Simulation summary

Task: estimate the PBEsol result for CsKHfF₆ [P3m1] (ε_biax = -1.2% in the (0001) plane).
Answer: ε⊥ (normal to the (0001) plane) 1.092 %

Task: estimate the LDA result for RuNi [R3̄m] (ε_biax = -1.6% in the (0001) plane) (remark: doubtful).
Answer: ε⊥ (normal to the (0001) plane) 1.036 %

Q: What does PBEsol give for In₂GaAlSb₄ [P3m1] (ε_biax = -1.2% in the (0001) plane)?
A: The ε⊥ (normal to the (0001) plane) is 0.627 %.

Task: estimate the rVV10 result for W2SeTe3 [P3m1] (+3.6% biaxial strain in the (0001) plane).
Answer: ε⊥ (normal to the (0001) plane) -1.853 %

Q: What does r²SCAN give for Chevrel-phase BaMo₆S₈ (ε_biax = -0.5% in the (0001) plane)?
A: The ε⊥ (normal to the (0001) plane) is 0.193 %.

Task: estimate the PBEsol result for SrMn₂As₂ [P3̄m1] (ε_biax = -1% in the (0001) plane) (remark: not the ground state).
Answer: ε⊥ (normal to the (0001) plane) 0.672 %

Task: estimate the PBEsol result for brizziite (NaSbO₃) (ε_biax = -0.5% in the (0001) plane).
Answer: ε⊥ (normal to the (0001) plane) 0.304 %

Q: What does PBEsol give for Li₂Sn₂C₃ [R3m] (ε_biax = +0.8% in the (0001) plane)?
A: The ε⊥ (normal to the (0001) plane) is -0.403 %.

Q: What does PBE give for Cu2AlGaO4 [P-3m1] (-1% biaxial strain in the (0001) plane) (remark: doubtful)?
A: The ε⊥ (normal to the (0001) plane) is 0.374 %.

Q: What does PBEsol give for Ni₃Sb [P6₃/mmc] (ε_biax = +1% in the (0001) plane)?
A: The ε⊥ (normal to the (0001) plane) is -0.959 %.

Task: estimate the PBEsol result for zincite (ZnO) (ε_biax = +1.5% in the (0001) plane).
Answer: ε⊥ (normal to the (0001) plane) -1.588 %

Task: estimate the rev-vdW-DF2 result for TaMoS₃Se [P3m1] (ε_biax = -0.8% in the (0001) plane).
Answer: ε⊥ (normal to the (0001) plane) 0.228 %

Q: What does PBE give for InGaO₃ [P6₃/mmc] (ε_biax = +0.8% in the (0001) plane)?
A: The ε⊥ (normal to the (0001) plane) is -0.758 %.

Q: What does PBEsol give for Ge₉Si [R3m] (ε_biax = -2.4% in the (0001) plane)?
A: The ε⊥ (normal to the (0001) plane) is 0.939 %.

Task: estimate the PBEsol result for Zn₂SSe [P3m1] (ε_biax = +1.2% in the (0001) plane).
Answer: ε⊥ (normal to the (0001) plane) -0.761 %

Task: estimate the PBE+D3(BJ) result for Mo3ReS7Se [P3m1] (+1% biaxial strain in the (0001) plane).
Answer: ε⊥ (normal to the (0001) plane) -0.392 %

Q: What does rev-vdW-DF2 give for PbSiSe₃ [R3m] (ε_biax = +0.8% in the (0001) plane)?
A: The ε⊥ (normal to the (0001) plane) is -2.152 %.

Q: What does r²SCAN give for WMo₃C₄ [P6₃/mmc] (ε_biax = +2.4% in the (0001) plane)?
A: The ε⊥ (normal to the (0001) plane) is -1.262 %.

Task: estimate the PBE result for BaSr₂P₂O₈ [R3̄m] (ε_biax = +1.5% in the (0001) plane).
Answer: ε⊥ (normal to the (0001) plane) -0.918 %

Task: estimate the PBE+D3(BJ) result for Hf2ZrSe6 [P-3m1] (+1.6% biaxial strain in the (0001) plane).
Answer: ε⊥ (normal to the (0001) plane) -0.642 %

Task: estimate the PBEsol result for trechmannite (AgAsS₂) (ε_biax = +2% in the (0001) plane).
Answer: ε⊥ (normal to the (0001) plane) -3.381 %

Q: What does PBEsol give for Hf₂Ti₂CrC₅ [R3̄m] (ε_biax = +2% in the (0001) plane)?
A: The ε⊥ (normal to the (0001) plane) is -1.208 %.

Task: estimate the PBEsol result for Cd₄S₂SeTe [R3m] (ε_biax = +2% in the (0001) plane).
Answer: ε⊥ (normal to the (0001) plane) -1.734 %

Q: What does r²SCAN give for MgScGaO4 [R3m] (-1.5% biaxial strain in the (0001) plane)?
A: The ε⊥ (normal to the (0001) plane) is 1.503 %.

Q: What does PBEsol give for BiNiO₃ [R3c] (ε_biax = +1.6% in the (0001) plane)?
A: The ε⊥ (normal to the (0001) plane) is -1.715 %.

Q: What does PBE+D3(BJ) give for TiSn₂S₆ [P3̄m1] (ε_biax = -0.8% in the (0001) plane)?
A: The ε⊥ (normal to the (0001) plane) is 0.547 %.

Q: What does PBE+D3(BJ) give for 3R-GaSe (ε_biax = -1.5% in the (0001) plane)?
A: The ε⊥ (normal to the (0001) plane) is 0.909 %.

Task: estimate the PBE+D3(BJ) result for WMoSSe₃ [P3m1] (ε_biax = +2% in the (0001) plane).
Answer: ε⊥ (normal to the (0001) plane) -0.743 %

Q: What does PBEsol give for VMoN2 [P3m1] (-1.5% biaxial strain in the (0001) plane)?
A: The ε⊥ (normal to the (0001) plane) is 0.782 %.

Q: What does PBEsol give for CeC₃O₆H₃ [R3m] (ε_biax = -2% in the (0001) plane)?
A: The ε⊥ (normal to the (0001) plane) is 1.834 %.

Q: What does PBE give for AlBN2 [R3m] (-1% biaxial strain in the (0001) plane)?
A: The ε⊥ (normal to the (0001) plane) is 0.287 %.

Q: What does PBE give for Hf₂NbMoN₄ [P3m1] (ε_biax = +1.6% in the (0001) plane)?
A: The ε⊥ (normal to the (0001) plane) is -1.071 %.